{"compound": "Ba1 Eu1 Fe2 O5", "space_group": "P4/mmm", "method": "r²SCAN", "net moment [μB/atom]": 0.00}
{"compound": "Mg1 N1 Zr3", "space_group": "P3m1", "method": "r²SCAN", "remark": "the magnetic order is undecided", "net moment [μB/atom]": 0.03}
{"compound": "ThCr2Si2-type LaCo₂Si₂", "method": "r²SCAN", "net moment [μB/atom]": 0.00}
{"compound": "Be15 Pt8 Ta6", "space_group": "Fm3̄m", "method": "r²SCAN", "net moment [μB/atom]": 0.00}